* osmium monosilicide (OsSi) in No. 221, random distribution of Os on the Si sublattice, 6.1 per 100 lattice sites, or 12% of the Si sites, begun with parallel moments: PBEsol (remark: relaxed without spin) root-mean-square displacement of the atoms from their lattice sites 0.20 Å, largest principal strain against the perfect crystal at equal volume (in any cell, uncertain by up to 2 points) 2.9 %
* wurtzite aluminium nitride in No. 186, Ti–Zr defect pair (Ti(Al)–Zr(Al)), charge 0, spin 1, about Cs symmetry, nucleus: Zr with 5 N at 2.03 to 2.70 Å, part of the defect, 2.81 Å from the atom with the most spin: DD-PBE0 on HSE06 geometries (remark: hardly checked against measurements for such a metal; the ground state is unsure; much of the isotropic part may be the PAW potential's error; the isotropic part is numerically unsure by about 3 MHz; the orbital term is left out, and may be large; the isotropic part lacks core polarization) isotropic ⁹¹Zr hyperfine coupling a 14.9 MHz
* clean CoSi2(111) surface with Si–Co–Si trilayer termination, Cl atom (in Cl2MoO; bonded to Mo) of reacted MoOCl4 (split into Cl2MoO (on Co and Si), Cl (on Si) and Cl (on Co and Si)), coverage 0.91 per nm²: r2SCAN ΔSCF on r2SCAN+rVV10 geometries (remark: its lab check passed, but had no case like this; other products may be lower) core-level Cl 2p3/2 binding energy (from the Fermi level, calibrated to one measured line) 197.73 eV
* SiHMe3 adsorbed on amorphous HfO2 with 6.7 F per nm², coverage 0.84 per nm², intact: RPBE-D3//r2SCAN+rVV10 (remark: not checked against measurements; one small patch, and a learned potential made the glass; the surface is metastable, as it has a lower form) adsorption energy (negative if bound) -0.84 eV
* gas-phase DEA channel TiCl4(py) + e⁻ → TiCl4⁻ + py, py: pyridine: PBE0-D3(BJ)//ωB97X-D3(BJ) (remark: not checked against measurements) thermochemical threshold energy at 0 K -2.17 eV
* wurtzite ZnO alloyed with Ca at 16.7% of the cation sites, stress-free, one quasi-random Zn40Ca8O48 cell, uniform polarization reversal through the layered hexagonal structure: PBEsol (remark: not checked against measurements) switching barrier 91.8 meV per formula unit, energy of the reversed state relative to the start, with the dopants left in place 0.7 meV per formula unit, spontaneous polarization (half the charge switched along c) 77.2 μC/cm²
* a-InGaZnO4 model prepared by cooling at 3 K/ps, metal with a share of the trapped electrons at an O vacancy holding one H (charge -1; with two electrons trapped on metals): HSE06 ΔSCF on r2SCAN geometries (remark: not checked against measurements; a learned potential made the glass; most sites may ionize in a larger cell; most sites are probably less stable than at charge +1) scatter (1σ) of the core-level Zn 2p binding-energy shift (over 9 sites where that is Zn) 0.19 eV
* (Al, Ta):HfO2, antipolar orthorhombic Pbca, Al/(all cations) = 6.25%, Ta/(all cations) = 6.25%, clamped to the polar phase's (001) plane at +2% biaxial strain, in its own lowest orientation, one quasi-random Hf28Al2Ta2O64 cell: r2SCAN+rVV10 (remark: not checked against measurements) shortest edge of the pseudocubic cell 4.880 Å, middle edge of the pseudocubic cell 5.079 Å, longest edge of the pseudocubic cell 5.338 Å
* decomposition of N(CH3)2* to CH3NCH2* + H* over silicon-terminated NbSi2(10-12) with preadsorbed nitrogen (5.9 atoms/nm²), 1.53 nm² cell: rev-vdW-DF2 (remark: not checked against measurements; the surface itself rearranges; the layer rearranges into a lower form than its reference; the layer has a lower arrangement that the search missed) reaction energy (each species adsorbed separately) 0.07 eV
* a shorted capacitor of polar (Pca21) ZrO2 (111) between Ru(0001) electrodes, 6 cation planes thick, hcp Ru strained to fit the film, abrupt single-domain model, polarization counted from cubic fluorite, with 1/2 O added and 1/2 H added for each outermost cation at its top interface, polarized toward the top interface: LDA on r2SCAN+rVV10 geometries (remark: not checked against measurements) out-of-plane electric field in the film (negative if it opposes the polarization) 3.6 MV/cm
* gas-phase dissociative ionization e⁻ + RhCp(vtms)(CO) → RhCp(CO) + SiMe3(vinyl)⁺ + 2 e⁻, vtms: vinyltrimethylsilane: PBE0-D3(BJ)//ωB97X-D3(BJ) (remark: not checked against measurements; a ground state's spin is unsure) thermochemical threshold energy at 0 K 11.03 eV
* ZrB2 in P6/mmm, Zn on Zr's site, rich limits set by the pure elements or spontaneous vacancies, ignoring other compounds: PBEsol on r2SCAN geometries (remark: not checked against measurements; may not be converged with the cell's size) solution energy (Zr-rich, Zn from bulk Zn) 4.76 eV, solution energy (B-rich, Zn from bulk Zn) 1.52 eV
* amorphous In-Ga oxide (In:Ga = 1:5), O atom (bonded to 2 In and 2 Ga at 1.91 to 2.41 Å), defect-free, quenched sample 4: r2SCAN (remark: such values missed their lab check; a learned potential made the glass; the sign means little, as η is near 1) quadrupole coupling C_Q of ¹⁷O -1.86 MHz, field-gradient asymmetry η 0.96
* zb-ZnO:Na,In with Na on 25% and In on 25% of cation sites, stress-free, one quasi-random Zn24Na12In12O48 cell: LDA (remark: not checked against measurements) lattice constant a 4.703 Å
* hydroxylated α-Al2O3(0001) slab bearing 15.3 bridging OH per square nanometer of surface, band of the rock of CH3 bonded to Si (the 2nd highest in wavenumber of 3 such; 2 modes per cell) at the reacting site before the step O-SiMe3* + Al2Me6 → O-Al2Me5* + SiMe4 (earlier: SiMe3(NMe2) binds at O-H and loses NMe2 as HNMe2), 1.4 nm² cell: r2SCAN+rVV10 (remark: not checked against measurements) infrared intensity (per cell, field normal to the surface) 2.9 km/mol
* uncovered (110) face of tungsten, surface W atom (bonded to H and 10 W; level with the adsorbate-free surface's top heavy atom; one of 2 alike) beside the adsorbed product of the step NH3 → NH2* + H* (NH3 dissociates at a bond to H), coverage 0.88 per nm²: PBEsol ΔSCF on r2SCAN+rVV10 geometries (remark: its lab check passed, but had no case like this; the product may have lower forms) core-level W 4f7/2 binding energy (from the Fermi level, calibrated to one measured line) 31.19 eV, core-level W 4f7/2 binding-energy shift (relative to the substrate's own line) -0.21 eV
* TS4 of Si-O bond breaking in Si(OH)3-OSi(OSiH3)3 (SiO2 cluster model) by H2O in water, 3 further explicit waters, in pure water, associative path; at this point: Si-O breaks: ωB97M-V/SMD//B3LYP-D4 Si-O Wiberg bond order (bond to the leaving group) 0.19, intrinsic atomic orbital charge on the central Si 1.91 e, intrinsic atomic orbital charge on the leaving O -0.87 e
* gas-phase dissociation Cu(nacnac)(NCMe) → Cu(nacnac) + MeCN, NCMe: acetonitrile, nacnac: N,N'-dimethyl-2,4-pentanediiminato: r2SCAN-D4//ωB97X-D3(BJ) (remark: not checked against measurements) bond dissociation energy at 0 K 1.29 eV
* initially bare InP(110), after adsorbing 4.1 N per nm², 1.47 nm² cell: r2SCAN+rVV10 (remark: a rebuilt layer, which a real surface needn't reach) mean Bader charge before the modification (lifted surface In bonded to 1 N of the added atoms) 0.87 e, mean Bader charge after the modification (lifted surface In bonded to 1 N of the added atoms) 0.64 e
* gas-phase protolysis Ti(CH3)2Cp2 + HCl → Ti(CH3)Cp2Cl + CH4: transition-state theory with Eckart tunneling on PBE0-D3(BJ)//ωB97X-D3(BJ) (remark: the same calculation in ωB97M-V missed its lab check on rates) log10 of the rate constant in cm³ molecule⁻¹ s⁻¹ (100 °C, high-pressure limit) -14.3, log10 of the rate constant in cm³ molecule⁻¹ s⁻¹ (200 °C, high-pressure limit) -14.2, log10 of the rate constant in cm³ molecule⁻¹ s⁻¹ (300 °C, high-pressure limit) -14.2, log10 of the rate constant in cm³ molecule⁻¹ s⁻¹ (400 °C, high-pressure limit) -14.1
* the reaction Al(C2H5)3F* → Al(C2H5)3* + F* on Al/Ru-terminated RuAl(110): harmonic transition-state theory on r2SCAN+rVV10//rev-vdW-DF2 (remark: the same calculation in rev-vdW-DF2 missed its lab check on barriers; a bond is so stretched that an adsorbate may be little more than its pieces; the slab's lower magnetic state isn't used) log10 of the forward rate constant in s⁻¹ (200 °C) 9.3, log10 of the forward rate constant in s⁻¹ (300 °C) 9.9, log10 of the forward rate constant in s⁻¹ (400 °C) 10.3
* zincblende gallium monoarsenide in No. 216, Sn–vacancy defect pair (Sn(Ga)–V(As)), charge +1, spin 1/2, about Cs symmetry, nucleus: As with 3 Ga at 2.44 to 2.46 Å and 1 Sn at 2.73 Å, 5.99 Å from the atom with the most spin: PBEsol on HSE06 geometries (remark: this charge is never the stable one) quadrupole coupling eQVzz/h of ⁷⁵As 28.1 MHz, net spin on the atom (in its Voronoi cell) 0.072 electrons
* BPSG with an atomic ratio B:P:Si = 3:2:14 (modeled as Si28B6P4O75), reaction P=O + H2 → P(H)-OH of one molecule with one P=O bond, at one 1.45 Å bond picked as typical, with the attacked P bonded to O at 1.45, O at 1.57, O at 1.57 and O at 1.58 Å, and the double bond's O to 1 P, in the product: r2SCAN+rVV10 (remark: the glass is a bond-switching model) Bader charge of the attacked P 3.58 e, Bader charge of the double bond's O -1.40 e, Bader charge of the molecule's attacking H -0.52 e, Bader charge of the transferred H 0.66 e
* amorphous ternary oxide containing gallium and zinc in a mole ratio of 1 to 1, O atom (bonded to 3 Ga; 3.16 Å from the defect) at an O vacancy (charge 0; the missing O was bonded to 2 Ga and 1 Zn; nearest metals Ga at 1.2 Å, Ga at 1.6 Å, Zn at 2.1 Å, Zn at 2.8 Å and Ga at 3.2 Å): HSE06 on r2SCAN geometries (remark: such values missed their lab check; a learned potential made the glass) quadrupole coupling C_Q of ¹⁷O 5.74 MHz